MnPtCu2 (I4/mmm); WC; average DOS within approximately ±0.2 eV of the Fermi level: 0.422 states/eV per atom; Fermi velocity averaged over the Fermi surface: 5.829 10⁵ m/s; spin polarisation in the vicinity of the Fermi level: -14.82 %; maximum local spin moment: 3.676 μB
In2GaP3 (I-4m2), -2.25% biaxial strain in the (001) plane; PET-OMAD-S (machine-learned potential); average lattice thermal conductivity at 300 K: 33.73 W m⁻¹ K⁻¹; κ_L (⊥ c, 300 K): 36.82 W m⁻¹ K⁻¹; average κ_L at 300 K (isotopically pure): 34.35 W m⁻¹ K⁻¹
SnGeSi2O8 (P2/m); r2SCAN+rVV10; formation energy per atom: -2.35 eV per atom
GaIn4As3Bi2 (R3m), on the lattice of GaIn4As3Sb2; DFT (PBEsol); frequency of the lowest Γ-point optical mode (negative values denote imaginary frequencies): 17.17 cm^-1
TiNbMo (Imma); HSEsol; average DOS within approximately ±0.2 eV of the Fermi level: 0.925 states/eV per atom
MgCd3Te2S2 (Fmm2); DFT-LDA; theoretical energy band gap: 0.63 eV
ordered AgGa0.5Al0.5Se2 (I-4); PET-OMat-S+D3(BJ) (machine-learned potential); bulk modulus: 58 GPa
Rb2SCl6 (Fm-3m), +1% uniaxial strain along [111]; PBEsol+D3(BJ); frequency of the lowest Γ-point optical mode (negative values denote imaginary frequencies): 59.88 cm^-1; average high-frequency dielectric constant: 4.059; orientationally averaged refractive index in the long-wavelength limit: 2.015; refractive index difference n_e − n_o: -0.014
Hg3SnSeTe3 (P4/mmm); OFR2; theoretical energy band gap: 0.00 eV
RbKAgAs (P2_1/m); HSE06 hybrid DFT; formation energy per atom: -0.43 eV per atom
ordered Cs0.5K0.5Br0.5I0.5 (R3m), -1% uniaxial strain along [0001]; DD-r2SCANH; theoretical direct gap E_g,dir: 6.582 eV
NaPtAgGe2 (I-4m2); HSE06 hybrid DFT; Debye temperature (elastic): 111.6 K